Simulation summary

## AlOsO4 [C2/m]
r2SCAN results
volumetric mass density: 7.94 g cm⁻³
ΔE vs. competing phases: -5 meV atom⁻¹
cohesion energy: 5.86 eV/atom